{"compound": "monoclinic HfO₂", "system": "Pd-for-Hf substitution (PdHf), charge +1, spin 1/2, about C1 symmetry, nucleus: O with 3 Hf at 2.03 to 2.16 Å, 2.94 Å from the atom with the most spin", "method": "r2SCAN on HSE06 geometries", "remark": "in a test radical the isotropic part was over 25% off the all-electron value", "isotropic ¹⁷O hyperfine coupling a [MHz]": -6.42, "axial ¹⁷O hyperfine coupling b (A∥ = a + 2b) [MHz]": -7.00}